Calculated properties

formula & theory & remark & d(ad–Ta), shortest, most stable site [angstrom] & z_ad − z_top(clean) at the lowest-energy site [angstrom] & Bader charge at the preferred adsorption site [e] & magnitude of the Hirshfeld atomic spin population N↑ − N↓ of the adatom at the minimum-energy site [μ_B] \\
\hline
one Ni adatom on strained Ta(110) (ε_xx = ε_yy = +3%) & r2SCAN+rVV10 & the program warned about an electronic state & 2.43 & 1.67 & -0.70 & 0.00 \\